reaction RhO(EtCp)* → RhO* + (EtCp)* on Rh(100); optB88-vdW//rev-vdW-DF2 (remark: the same calculation in rev-vdW-DF2 missed its lab check; a bond is so stretched that an adsorbate may be little more than its pieces; further bonds break past the saddle); activation barrier relative to the adsorbed reactant 0.50 eV
the reaction MoO2Br2* → MoO2Br* + Br* on Mo(321) precovered with 16.2 B per nm², 1.11 nm² cell; r2SCAN+rVV10//rev-vdW-DF2 (remark: the same calculation in rev-vdW-DF2 missed its lab check on clean surfaces' barriers; it may split as it lands; the search may have missed a lower arrangement of the layer); activation barrier relative to the adsorbed reactant 0.36 eV
BH* dissociation to B* and H* on the Ir(100) surface; optB88-vdW//rev-vdW-DF2 (remark: the same calculation in rev-vdW-DF2 missed its lab check; the saddle is mainly another motion than the bond's breaking); activation barrier relative to the adsorbed reactant 0.26 eV
reaction Ru(Me-amd)2(CO)2* → Ru(CH3NC(CH3)NCH2)(Me-amd)(CO)2* + H* on Ru(10-15) precovered with 11.8 H per nm², 1.69 nm² cell, Me-amd: N,N'-dimethylacetamidinate; r2SCAN+rVV10//rev-vdW-DF2 (remark: the same calculation in rev-vdW-DF2 missed its lab check on clean surfaces' barriers; an adsorbed state may be short-lived); activation barrier relative to the adsorbed reactant 1.03 eV
SiH4* → SiH3* + H* on CoSi2(111), Si-terminated, 1.8 PF3 nm⁻² precoverage, 1.12 nm² cell; r2SCAN+rVV10//rev-vdW-DF2 (remark: the same calculation in rev-vdW-DF2 missed its lab check on clean surfaces' barriers); activation barrier relative to the adsorbed reactant 0.44 eV; Ea of the reverse step, with the products adsorbed apart as the reference 1.67 eV; transition-state level on the energy profile, with the gas-phase reactant as zero 0.20 eV
the reaction Ni(dmap)2* → Ni(dmap)* + dmap* on Al/Ni-terminated NiAl(110) precovered with 7.3 CH3 per nm², 1.64 nm² cell, dmap: 1-dimethylamino-2-propoxide; r2SCAN+rVV10//rev-vdW-DF2 (remark: the same calculation in rev-vdW-DF2 missed its lab check on clean surfaces' barriers; only an estimate, as no saddle converged; DFT didn't follow the whole path); activation barrier relative to the adsorbed reactant 1.75 eV; transition-state level on the energy profile, with the gas-phase reactant as zero 0.91 eV